PBEsol on r2SCAN geometries gives N on O's site (1.3 Å outside the electrode's outer plane that the polarization points away from; nearest its centre are N at 0.0 Å, W at 1.9 Å and W at 2.1 Å) in a stack of orthorhombic Hf0.5Zr0.5O2 MIM structure (W(001) electrodes, O excess of 6.0 atoms/nm²) (remark: atoms' shifts narrowly missed their lab check; one small model of the interface; the stack has a lower, rebuilt form) an initial-state W 4f binding-energy shift caused by the defect (one atom 1.9 Å from the defect's centre) of -0.10 eV, an initial-state W 4f binding-energy shift caused by the defect (one atom 2.1 Å from the defect's centre) of -0.11 eV, an initial-state Hf 4f binding-energy shift caused by the defect (one atom 2.1 Å from the defect's centre) of -0.17 eV, an initial-state O 1s binding-energy shift caused by the defect (one atom 2.7 Å from the defect's centre) of -0.05 eV, an initial-state O 1s binding-energy shift caused by the defect (one atom 2.9 Å from the defect's centre) of -0.14 eV and an initial-state O 1s binding-energy shift caused by the defect (one atom 3.0 Å from the defect's centre) of -0.05 eV.